## ScAgCuAl [F-43m, cubic]
DFT-PBEsol results
formation energy: -0.37 eV/atom